Simulation summary

[PBEsol ΔSCF on r2SCAN+rVV10 geometries] hydroxylated monoclinic HfO2(-111), with 2.3 terminal OH and 2.3 bridging OH per nm², surface Hf atom (bonded to 7 O, and to Cl of the adsorbate; 1.8 Å below the adsorbate-free surface's top heavy atom) beside intact adsorbed ZrCl4, coverage 0.76 per nm² (remark: its lab check passed, but had no case like this; at best metastable, as a reacted form is lower; a bond of the surface opens; less sure for a transition metal in a compound): ΔBE(Hf 4f7/2) vs. the substrate peak = 0.10 eV
[r2SCAN ΔSCF on r2SCAN+rVV10 geometries] clean Cu2O(111) surface, Hf atom (in Cl3Hf; bonded to 3 Cl, and to 2 O of the surface) of the adsorbed product of the step HfCl4 → HfCl3* + Cl*, coverage 0.81 per nm² (remark: not checked against measurements; another termination may be more stable; the surface is metastable, as it has a lower form; the product may have lower forms; less sure, as electrons probably drifted into a level that the hole pulls down; less sure for a transition metal in a compound): Hf 4f7/2 BE shift from Hf with 4 bonded Cl neighbors in HfCl4 vapor = -2.80 eV, Hf 4f7/2 BE shift due to final-state effects, referenced to Hf with 4 bonded Cl neighbors in HfCl4 vapor = -2.05 eV
[PBEsol ΔSCF on r2SCAN+rVV10 geometries] clean Cu(111), Hf atom (bonded to 4 F, and to 2 Cu of the surface) of intact adsorbed HfF4, coverage 1.14 per nm² (remark: not checked against measurements; less sure for a transition metal in a compound): Hf 4f7/2 CLS relative to Hf coordinated to 4 F in an isolated HfF4 molecule, with the pre-adsorption surface work function added = -3.66 eV
[r2SCAN ΔSCF on r2SCAN+rVV10 geometries] (101)-oriented α-cristobalite SiO2 with a single-silanol surface concentration of 4.9 × 10¹⁴ cm⁻², Hf atom (in C12H29HfO4; bonded to 4 O, and to 2 O of the surface) of reacted Hf(OiPr)4 (turned into C12H29HfO4 (with H from the slab, on O)), coverage 0.61 per nm² (remark: not checked against measurements; other products may be lower; less sure for a transition metal in a compound): core-level Hf 4f7/2 binding-energy shift (relative to Hf bonded to 4 O in gaseous Hf(OiPr)4) = 0.22 eV, initial-state part of the Hf 4f7/2 shift (relative to Hf bonded to 4 O in gaseous Hf(OiPr)4) = 0.85 eV, final-state (screening) part of the Hf 4f7/2 shift (relative to Hf bonded to 4 O in gaseous Hf(OiPr)4) = -0.63 eV
[RPBE ΔSCF on r2SCAN+rVV10 geometries] gaseous hafnium tetraiodide (HfI4), Hf atom (bonded to 4 I), isolated molecule (remark: its lab check passed, but lacked some of these elements; less sure for a transition metal in a compound): Hf 4f7/2 BE shift from Hf with 4 bonded Cl neighbors in HfCl4 vapor = -1.00 eV
[HSE06 ΔSCF on r2SCAN+rVV10 geometries] amorphous Si3N4 with 4.3 NH2 and 4.3 NH per nm², Hf atom (in Br3Hf; bonded to 3 Br, and to 2 N of the surface) of reacted HfBr4 (split into Br3Hf (on N) and Br (on Si)), coverage 0.86 per nm² (remark: not checked against measurements; one small patch, and a learned potential made the glass; the surface is metastable, as it has a lower form; other products may be lower; less sure, as electrons probably drifted into a level that the hole pulls down; less sure for a transition metal in a compound): Hf 4f7/2 BE shift from Hf with 4 bonded Br neighbors in HfBr4 vapor = -2.86 eV
[r2SCAN ΔSCF on r2SCAN+rVV10 geometries] bare Mo(110), Hf atom (bonded to 4 N, and to Mo of the surface) of intact adsorbed Hf(NMe2)4, coverage 0.89 per nm² (remark: not checked against measurements; less sure for a transition metal in a compound): core-level Hf 4f7/2 binding-energy shift (relative to Hf bonded to 4 N in gaseous Hf(NMe2)4, after adding the adsorbate-free surface's work function) = -0.45 eV, initial-state part of the Hf 4f7/2 shift (relative to Hf bonded to 4 N in gaseous Hf(NMe2)4, after adding the adsorbate-free surface's work function) = 2.05 eV, final-state (screening) part of the Hf 4f7/2 shift (relative to Hf bonded to 4 N in gaseous Hf(NMe2)4, after adding the adsorbate-free surface's work function) = -2.50 eV
[HSE06 ΔSCF on r2SCAN+rVV10 geometries] clean Ge(100)-p(2×2) with buckled dimers, Hf atom (bonded to 4 Cl, and to Ge of the surface) of intact adsorbed HfCl4, coverage 0.78 per nm² (remark: not checked against measurements; less sure, as electrons probably drifted into a level that the hole pulls down; less sure for a transition metal in a compound): Hf 4f7/2 BE shift from Hf with 4 bonded Cl neighbors in HfCl4 vapor = -2.86 eV
[RPBE ΔSCF on r2SCAN+rVV10 geometries] clean TiN(100) surface, Hf atom (bonded to 4 Cl, and to N of the surface) of intact adsorbed HfCl4, coverage 0.86 per nm² (remark: not checked against measurements; less sure for a transition metal in a compound): Hf 4f7/2 CLS relative to Hf coordinated to 4 Cl in an isolated HfCl4 molecule, with the pre-adsorption surface work function added = -5.46 eV
[RPBE ΔSCF on r2SCAN+rVV10 geometries] clean NiAl(110) surface, Hf atom (bonded to 4 N, and to Ni of the surface) of intact adsorbed Hf(NMe2)4, coverage 1.08 per nm² (remark: not checked against measurements; less sure for a transition metal in a compound): core-level Hf 4f7/2 binding-energy shift (relative to Hf bonded to 4 N in gaseous Hf(NMe2)4, after adding the adsorbate-free surface's work function) = 0.04 eV
[HSE06 ΔSCF on r2SCAN+rVV10 geometries] AlN(10-10), with one NH2 on each top Al and one H on each top N, Hf atom (in C6H18HfN3; bonded to 3 N, and to 2 N of the surface) of the adsorbed product of the step N-H* + Hf(NMe2)4 → N-Hf(NMe2)3* + HNMe2, coverage 1.08 per nm² (remark: not checked against measurements; the product may have lower forms; less sure for a transition metal in a compound): Hf 4f7/2 binding energy shift relative to Hf bonded to 4 N in gas-phase Hf(NMe2)4 = -1.18 eV
[HSE06 ΔSCF on r2SCAN+rVV10 geometries] hydroxylated (0001) surface of wurtzite ZnO with 5.6 bridging OH groups per nm², Hf atom (in Cl3Hf; bonded to 3 Cl, and to 2 O of the surface) of the adsorbed product of the step O-H* + HfCl4 → O-HfCl3* + HCl, coverage 0.92 per nm² (remark: not checked against measurements; the slab has an unscreened polarization field; the product may have lower forms; less sure for a transition metal in a compound): Hf 4f7/2 BE shift from Hf with 4 bonded Cl neighbors in HfCl4 vapor = -4.97 eV
[RPBE ΔSCF on r2SCAN+rVV10 geometries] clean Ir(111), Hf atom (bonded to 4 I, and to 4 Ir of the surface) of intact adsorbed HfI4, coverage 0.98 per nm² (remark: not checked against measurements; partly dissociated, with a bond stretched by over 18%; at best metastable, as a reacted form is lower; less sure for a transition metal in a compound): Hf 4f7/2 CLS relative to Hf coordinated to 4 I in an isolated HfI4 molecule, with the pre-adsorption surface work function added = -2.21 eV
[RPBE ΔSCF on r2SCAN+rVV10 geometries] gaseous hafnium tetrafluoride (HfF4), Hf atom (bonded to 4 F), isolated molecule (remark: its lab check passed, but lacked some of these elements; less sure for a transition metal in a compound): Hf 4f7/2 BE shift from Hf with 4 bonded Cl neighbors in HfCl4 vapor = 0.89 eV
[HSE06 ΔSCF on r2SCAN+rVV10 geometries] Si(100)-(2×1), with one OH and one H on each dimer, and every OH on the same side of the row, Hf atom (in Cl2Hf; bonded to 2 Cl, and to 2 O of the surface) of the adsorbed product of the step O-H* + O-HfCl3* → (O)2HfCl2* + HCl (earlier: HfCl4 binds at O-H and loses Cl as HCl), coverage 0.85 per nm² (remark: not checked against measurements; the product may have lower forms; less sure, as electrons probably drifted into a level that the hole pulls down; less sure for a transition metal in a compound): Hf 4f7/2 BE shift from Hf with 4 bonded Cl neighbors in HfCl4 vapor = -2.72 eV
[PBEsol ΔSCF on r2SCAN+rVV10 geometries] Si0.5Ge0.5(100)-(2×1), with one H on each dimer atom, Hf atom (bonded to 4 Cl and H) of intact adsorbed HfCl4, coverage 0.82 per nm² (remark: not checked against measurements; one random arrangement of the alloy; less sure, as electrons probably drifted into a level that the hole pulls down; less sure for a transition metal in a compound): Hf 4f7/2 BE shift from Hf with 4 bonded Cl neighbors in HfCl4 vapor = -1.98 eV
[r2SCAN ΔSCF on r2SCAN+rVV10 geometries] H/Ru(0001) (1 ML, fcc hollow), Hf atom (bonded to 4 N, and to 2 Ru of the surface) of intact adsorbed Hf(NMe2)4, coverage 0.99 per nm² (remark: not checked against measurements; partly dissociated, with a bond stretched by over 18%; a bond of the surface opens; less sure for a transition metal in a compound): core-level Hf 4f7/2 binding-energy shift (relative to Hf bonded to 4 N in gaseous Hf(NMe2)4, after adding the adsorbate-free surface's work function) = 0.26 eV, initial-state part of the Hf 4f7/2 shift (relative to Hf bonded to 4 N in gaseous Hf(NMe2)4, after adding the adsorbate-free surface's work function) = 2.31 eV, final-state (screening) part of the Hf 4f7/2 shift (relative to Hf bonded to 4 N in gaseous Hf(NMe2)4, after adding the adsorbate-free surface's work function) = -2.05 eV